* ordered AlAs0.75Sb0.25 in Amm2: PBEsol theoretical smallest direct gap 0.713 eV
* Ba2PtH4 in I4/mmm, at the lattice parameters of Sr2PtH4: LDA theoretical smallest direct gap 1.817 eV
* Cs4GaBr5 in I4: HSE06 theoretical smallest direct gap 4.676 eV
* corundum-type gallium(III) oxide: PBEsol+D3(BJ) theoretical smallest direct gap 3.041 eV; vs experiment: smallest direct gap = 5.3 eV (α (corundum))
* La4Se5S in Pm: TPSS theoretical smallest direct gap 0.934 eV
* ordered InGa0.5Al0.5Sb0.5As2.5 in Cm, ε_[001] = +1.5%, uniaxial: HSE06 theoretical smallest direct gap 1.064 eV
* Ba2LaTaO6 in C2/m, under biaxial strain of -1% in the (001) plane: r2SCAN theoretical smallest direct gap 4.271 eV
* ordered Hg0.25Zn0.75Se0.5Te0.5 in P3m1, +3% strain along [11-20], no Poisson relaxation: r2SCAN (remark: doubtful: the gap is so narrow that the bands may be crossed or inverted) theoretical smallest direct gap 0.066 eV
* ScAl5N6 in P31m: LAK theoretical smallest direct gap 4.646 eV
* tetragonal PTO in P4mm, under +3% shear between [110] and [001]: HSE06 theoretical smallest direct gap 3.962 eV, energy relative to the unstrained cell 1.678 meV/atom, shear stress 1.324 GPa
* BeCd3Se4 in I-42m, at the lattice parameters of BeZn3Se4: PBEsol theoretical smallest direct gap 1.481 eV
* Zn3S2Te in I-4m2, ε_[001] = -0.5%, uniaxial: HSE06 theoretical smallest direct gap 2.210 eV